Computed values

| Formula | Symmetry | Method | Remark | Bulk modulus [GPa] |
|---|---|---|---|---|
| cubic TaNiCuAl | #216 | r²SCAN | - | 193 |
| orthorhombic Sr2BeP2 | #36 | PET-OMat-S (machine-learned potential) | - | 45 |
| trigonal Fe2Ga2Ge | #164 | SevenNet-0 (machine-learned potential) | not the ground state | 88 |
| rhombohedral CdZn3S3Se | #160 | GGA-PBEsol | - | 69 |